LaSc5Zn4 (space group P4/mmm, tetragonal), neutral vacant La site, La-rich
functional: r²SCAN
formation energy: 1.55 eV

TiFeRuGe (space group F-43m, cubic), neutral vacant Ru site, Ru-rich
functional: r²SCAN
formation energy: 0.76 eV

Ga8SbAs7 (space group F-43m), neutral As vacancy, site 24g at 0.0 0.25 0.25, As-rich
functional: r²SCAN
formation energy: 3.37 eV

CePd2Sn2 (space group P21/m, monoclinic), neutral vacant Pd site, site 2e at 0.79 0.25 0.0, Pd-rich
functional: r²SCAN
formation energy: 1.31 eV

Mn2CoAl (space group F-43m, cubic), neutral vacant Co site, Co-rich
functional: r²SCAN
formation energy: 1.36 eV

L21 Cu2TiAl, neutral vacant Al site, Al-rich
functional: r²SCAN
remark: ends as Cu on Al's site beside a vacancy of Cu
formation energy: 1.82 eV

ilmenite-type LiNbO3 (space group R-3), neutral Nb vacancy, Nb-rich
functional: r²SCAN
formation energy: 12.96 eV

potassium monophosphide (space group P212121, orthorhombic), neutral vacant K site, site 4a at 0.17 0.34 0.78, K-rich
functional: r2SCAN+rVV10
formation energy: 1.59 eV

YZn3P3 (space group P63/mmc), neutral Y vacancy, Y-rich
functional: r²SCAN
formation energy: 3.96 eV

Co2FeGa (space group Fm-3m), neutral Ga vacancy, Ga-rich
functional: r²SCAN
remark: ends as Co on Ga's site beside a vacancy of Co
formation energy: 1.92 eV

SnGe (space group F-43m), neutral Ge vacancy, Ge-rich
functional: r²SCAN
formation energy: 1.89 eV

LaPt2B (space group P6222), neutral B vacancy, B-rich
functional: r²SCAN
formation energy: 1.32 eV

Sc3RuSi3 (space group Pnma, orthorhombic), neutral vacant Sc site, site 4c at 0.1 0.25 0.42, Sc-rich
functional: r²SCAN
formation energy: 3.49 eV

TiW7 (space group Im-3m, cubic), neutral vacant W site, site 8c at 0.25 0.25 0.25, W-rich
functional: r²SCAN
formation energy: 3.98 eV

full-Heusler Ni2HfSn (space group Fm-3m, cubic), neutral vacant Hf site, Hf-rich
functional: r²SCAN
formation energy: 2.24 eV

EuPt2Si2 (space group P4/nmm), neutral Pt vacancy, site 2a at 0.75 0.25 0, Pt-rich
functional: r²SCAN
formation energy: 1.86 eV

Y2Cu2O5 (space group Pnma), neutral Cu vacancy, site 4c at 0.41 0.25 0.88, Cu-rich
functional: r²SCAN
formation energy: 2.71 eV

SrSn3Sb4 (space group Pnma, orthorhombic), neutral vacant Sr site, Sr-rich
functional: r2SCAN+rVV10
formation energy: 3.64 eV

Pt2In3 (space group P-3m1), neutral Pt vacancy, Pt-rich
functional: r²SCAN
formation energy: 1.54 eV

tetragonal dimolybdenum nitride, neutral vacant N site, N-rich
functional: r²SCAN
formation energy: 0.47 eV

LaCu4P3 (space group P4/nmm, tetragonal), neutral vacant Cu site, Cu-rich
functional: r²SCAN
formation energy: 0.07 eV

La3RhIn5 (space group P-62m, hexagonal), neutral vacant In site, site 2d at 1/3 2/3 0.5, In-rich
functional: r²SCAN
formation energy: 1.53 eV

ordered Mg0.25Zn0.75Se (space group P-43m, cubic), neutral vacant Mg site, Mg-rich
functional: r²SCAN
formation energy: 5.13 eV

Zr4CN3 (space group Pm-3m, cubic), neutral vacant N site, N-rich
functional: r²SCAN
formation energy: 3.74 eV